According to SevenNet-0 (machine-learned potential), tetragonal OsAl2B2 (P4/mbm) has a formation energy of -0.27 eV/atom. Experiment gives HfO2 (phase not stated) a density of 10.108 g/cm³ (X-ray diffraction). At the PBEsol level, anatase hafnium(IV) oxide shows a D_calc of 8.474 g/cm^3, a mean NN distance of 2.048 Å, a lattice parameter a of 3.973 Å, a lattice constant c of 10.46 Å and a Hf-site bond length averaged over the 6 nearest neighbours of 2.071 Å. At the MGGAC level, Sc2CoGa (P4/mmm) shows a computed VBM–CBM gap of 0.00 eV. According to HSE06, monoclinic GaAlN2 (C2/m) has a computed Eg^dir of 1.402 eV. According to PBEsol+DMFT, AlB2-type chromium diboride ((0001) biaxial strain, ε = +2%) has a largest paramagnetic-state d-shell local moment at long times of 0.701 Bohr magnetons, a maximum equal-time d-shell moment of 2.000 Bohr magnetons and a quasiparticle mass enhancement 1/Z of 1.700. At the PBEsol level, trigonal Pb3Hg3S2Te4 (P3m1) shows a formation energy of -0.14 eV/atom. According to optB88-vdW, hexagonal CsZnP (P-6m2) has a cell volume per atom of 28.2 Å³/atom. At the PBEsol level, orthorhombic Ba2CuO3 (Immm) (-2.4% strain applied along the [010] axis) shows a cell volume per atom of 16.4 Å³/atom.